Calculated properties

1T-tantalum disulfide, isolated sheet, 4L by r2SCAN+D3(BJ) → cleavage energy 0.5 J/m²
rhombohedral boron nitride, isolated sheet, 1 monolayer by LDA → cleavage energy 0.2 J/m²
BiSb3Se3Te3 (space group Cm), sheet, 2 layers by PET-OMAD-S+D3(BJ) (machine-learned potential) → cleavage energy 0.7 J/m²
monoclinic HfTiS2Se2 (space group Pm, No. 6), isolated sheet, 2L by PBE+D3(BJ) → cleavage energy 0.5 J/m²